Q: What does PBEsol give for a (0001) slab of VSi₂ (about 11 Å thick, with Nb for the outermost V) (remark: doubtful)?
A: The avg. NN distance r_NN is 2.499 angstrom, the thickness excluding van der Waals radii is 8.600 angstrom and the distance from a substituted site to the nearest host atom in the film is 2.551 angstrom.

Q: What does BLYP give for In3AlAsSb3 in R3m?
A: The D(E) averaged from about 0.4 eV below to about 0.4 eV above E_F is 0.502 states/eV per atom.

Q: What does LDA give for the (100) surface of orthorhombic ZnGeN2 in Pna21 (8.1 Å film)?
A: The CBM depth below vacuum is 4.64 eV.

Q: What does PBE+D3(BJ) give for Mg₃AlBS₆ in Pmn2₁, #31 (remark: doubtful: it includes the strain energy of another functional's geometry)?
A: The heat of formation is -1.19 eV atom⁻¹.

Task: estimate the HSE06@PBE result for ordered Hf₀.₅Zr₀.₅O₂(1 0 0) surface in P2₁, #4 (15.1 Å film).
Answer: calculated VBM–CBM gap 5.27 eV

Q: What does PBE give for AlCdZr2Ni4In2 in Amm2 (remark: doubtful: it includes the strain energy of another functional's geometry)?
A: The mixing energy relative to CdZrNi₂In and AlZrNi₂In in the Cmmm structure is 2.441 meV atom⁻¹.

Task: estimate the PBEsol result for cotunnite-type BaH₂(0 0 1) surface (15.5 Å film).
Answer: CBM depth below vacuum 1.18 eV

Q: What does PET-OMAD-S+D3(BJ) (machine-learned potential) give for a neutral S vacancy (site 4 of 6) in WMo2S6 in Cm (27-atom cell, from the pure elements)?
A: The formation energy is 3.34 eV.